First-principles data

rigid-ion Morse (force field) run on cuprite Cu₂O, biaxially strained by +2.4% in the (110) plane, cell otherwise fixed finished: energy relative to the unstrained cell = 9.987 meV/atom, mean in-plane stress, positive in tension = 4.814 GPa
PET-OMat-S (machine-learned potential) run on Sr₂TiNbO₆ in P4/mmm, No. 123, biaxially strained by +3% in the (001) plane, cell otherwise fixed finished: energy relative to the unstrained cell = 27.47 meV/atom, mean in-plane stress, positive in tension = 10.40 GPa